Calculated properties

1. wurtzite GaN with Sr on 25% of the cation sites and Hf on 25% of the cation sites, stress-free, one quasi-random Ga24Sr12Hf12N48 cell: r2SCAN meta-GGA (remark: not checked against measurements) k_t² 9.5 %